Simulation summary

According to r²SCAN, an In atom (bonded to 4 O; 3.83 Å from the defect) at interstitial H (charge -1; as a hydroxyl; nearest metals Ga at 2.3 Å, Ga at 2.6 Å, Zn at 2.6 Å, Ga at 2.7 Å and In at 2.9 Å) in amorphous 3:2:1 indium-gallium-zinc oxide (remark: not checked against measurements; a learned potential made the glass; it may ionize in a larger cell; metals trap two of the electrons, and in HSE06 such forms are almost never as stable as charge +1; without the cell's charged background, about 0.2 eV higher per unit of positive charge; with the core hole its sign may differ) has an In 1s XPS binding energy shift (initial-state approximation) referenced to the mean of all In sites in the defect-free film of 0.23 eV and an initial-state ΔBE(In 1s) vs. the same atom without the defect of 0.09 eV.
According to r²SCAN, an In atom (neighbours O at 2.10, 2.14, 2.17, 2.25 and 2.33 Å; H at 1.90 Å; nearest metal In at 3.05 Å; 1.9 Å from the defect) at interstitial H (charge -1; as H on metal; nearest metals In at 1.9 Å, In at 2.0 Å, Zn at 2.3 Å, Zn at 2.8 Å and In at 3.2 Å) in amorphous 3:1:2 indium-gallium-zinc oxide (remark: not checked against measurements; a learned potential made the glass; usually not the lowest form at this charge; without the cell's charged background, about 0.2 eV higher per unit of positive charge; with the core hole its sign may differ) has an In 1s XPS binding energy shift (initial-state approximation) referenced to the mean of all In sites in the defect-free film of 0.13 eV and an initial-state ΔBE(In 1s) vs. the same atom without the defect of -0.12 eV.
According to r²SCAN, an In atom (bonded to 6 O; 2.82 Å from the defect) at interstitial H (charge +1; as a hydroxyl; nearest metals In at 2.4 Å, In at 2.4 Å, In at 2.8 Å, In at 2.9 Å and In at 2.9 Å) in amorphous ternary oxide containing indium and gallium in a mole ratio of 3 to 1 (remark: not checked against measurements; a learned potential made the glass; without the cell's charged background, about 0.2 eV higher per unit of positive charge; with the core hole its sign may differ) has an In 1s XPS binding energy shift (initial-state approximation) referenced to the mean of all In sites in the defect-free film of 0.27 eV and an initial-state ΔBE(In 1s) vs. the same atom without the defect of 0.34 eV.
According to r²SCAN, an In atom (with a share of the trapped electrons; neighbours O at 2.14, 2.17, 2.24 and 2.24 Å; nearest metal In at 3.09 Å; 1.69 Å from the defect) at an O vacancy (charge 0; the missing O was bonded to 4 In; nearest metals In at 1.7 Å, In at 2.0 Å, In at 2.3 Å, In at 2.7 Å and In at 3.4 Å) in In2O3 in the amorphous state (remark: not checked against measurements; a learned potential made the glass; with the core hole its sign may differ) has an In 1s XPS binding energy shift (initial-state approximation) referenced to the mean of all In sites in the defect-free film of 0.50 eV and an initial-state ΔBE(In 1s) vs. the same atom without the defect of 0.25 eV.